DFT results

When LaPtZn<sub>2</sub> [R3m, no. 160] is calculated with r2SCAN meta-GGA, the atomic volume is 21.2 Å3/atom.
When LiAgCu [P3m1, no. 156] is calculated with rMS-RPBEl, the atomic volume is 14.6 Å3/atom.
When SrAgBi [P-6m2, no. 187] is calculated with DFT-LDA, the calculated bandgap is 0.00 eV.
We ran BEEF-vdW on LaGa<sub>2</sub> [I4<sub>1</sub>/amd, no. 141] and found that its DOS within ~0.2 eV of E<sub>F</sub> is 0.750 states/eV per atom.
When YTlGeI6 [P312] is calculated with MS-PBEl, the enthalpy of formation is -0.94 eV per atom.
When CdSn<sub>4</sub>O<sub>5</sub> [I-4m2, no. 119] is calculated with DFT (PBEsol), the atomic volume is 18.4 Å3/atom.
We ran rVV10 on BiSbSeTe<sub>2</sub> [P2/m, no. 10] and found that its atomic volume is 33.2 Å3/atom.
When ScAlSi [I4/mmm] is calculated with r2SCAN meta-GGA, the 300 K lattice-scattering resistivity in the basal plane is 19.65 micro-ohm cm, the phonon-induced electrical resistivity in the c direction at 300 K is 20.22 micro-ohm cm, the electron-phonon coupling strength λ is 0.353 and the electron mean free path at 300 K is 8.347 nm.
We ran DFT-LDA on TlYTe2 [R3m] (remark: without LO-TO splitting) and found that its highest phonon wavenumber at q = 0 (without LO–TO splitting) is 180 cm^-1.
We ran HSE06 hybrid DFT on Cs<sub>2</sub>PbF<sub>6</sub> [P-3m1, no. 164] (under 1.5 GPa) and found that its calculated minimum direct band gap is 5.915 eV.
We ran rev-vdW-DF2 on HfCrPt<sub>4</sub> [Pmmm, no. 47] (remark: not the ground state; doubtful: it includes the strain energy of another functional's geometry) and found that its enthalpy of formation is -0.56 eV per atom.
When In<sub>4</sub>PAs<sub>3</sub> [Pm, no. 6] is calculated with r2SCAN meta-GGA, the electron effective mass is 0.03 m_e.